Simulation summary

formula, symmetry, system, method, remark, result
Ge2TeS3, C2, uniaxial [010] strain of -0.5%, WC, -, computed band-gap energy 1.60 eV
Ti2ZnN, Cmcm, -, BEEF-vdW, doubtful: it includes the strain energy of another functional's geometry, formation enthalpy -1.01 eV per atom
ScRuCuSn, F-43m, using the ScCoCuSn cell parameters, r2SCAN meta-GGA, -, mean nearest-neighbor separation 2.711 Å; mean distance between the ruthenium site and the 8 closest atoms 2.711 Å
Sc2RhCoGa4, Amm2, -, SG4, -, V/N 15.7 Å³ per atom
Mn5Fe4Ni, P4/mmm, -, DFT (PBEsol), -, formation enthalpy 0.09 eV per atom
Co4NiCu, P-6, -, PET-OMat-S (machine-learned potential), -, lowest optical phonon frequency at Γ (imaginary shown as negative) 146.7 cm⁻¹
BaGdO6I, P312, -, DFT (PBEsol), -, maximum local spin moment 6.766 Bohr magnetons
Ca4Ir2Rh2AlGa, C2, -, r2SCAN meta-GGA, -, computed band-gap energy 0.00 eV